Computed values

Formula	Space group	Case	Theory	Remark	Result	expt.
Re5Fe	Cmmm	-	PBEsol	without LO-TO splitting	maximum zone-center phonon frequency (no LO-TO splitting) 220 cm^-1	-
BaCaGeS4	P21/m	-	r²SCAN	-	strong-absorption onset (α = 10 μm⁻¹) 3.916 eV; optical reflectance for 589 nm light 16.78 %; real part of the complex refractive index at 589 nm 2.388; extinction coefficient k at 589 nm 0.000; real part of the complex refractive index at 193 nm 2.642; extinction coefficient k at 193 nm 1.718	-
N-niobia	-	(001) in-plane biaxial strain of -2.4%	PBEsol	doubtful: the cell isn't fully relaxed	calculated Eg (direct) 2.195 eV	unstrained Nb2O5 (orthorhombic, Pbam): band gap = 3.5 eV
SbGaS2Se	Cm	-	r²SCAN	-	average Sb-site bond length (4 nearest neighbors) 2.753 angstrom	-
Ag2SiTe3	Imm2	-	revTPSS	-	calculated bandgap 0.00 eV	-
Pd3Ni2	C2/c	spins ferromagnetic	PBEsol	-	average DOS within approximately ±0.2 eV of the Fermi level 1.561 states/eV per atom; spin polarisation in the vicinity of the Fermi level -76.05 %; highest spin moment of any atom 0.864 μB	-
Ca4TiRuO8	Cmmm	-	r2SCAN-L	-	average DOS within approximately ±0.4 eV of the Fermi level 0.225 states/eV per atom; spin polarisation in the vicinity of the Fermi level -96.12 %; highest spin moment of any atom 1.365 μB	-
Sn2SbTe2Se	Pm	-	HSE06	-	average DOS within approximately ±0.4 eV of the Fermi level 0.182 states/eV per atom	-